Q: What does r2SCAN+SOC give for a neutral Ga vacancy (V_{Ga}) (4-fold site) in hexagonal Ba3 Ga5 in P6_3/mmc, no. 194 (32-atom cell, Ga-rich) (remark: doubtful: it includes the strain energy of another functional's geometry)?
A: The formation enthalpy is 1.6 eV.

Task: estimate the PBEsol result for tetragonal Cr1 Ir1 Ti2 in P4/mmm, no. 123.
Answer: bulk elastic modulus 220 GPa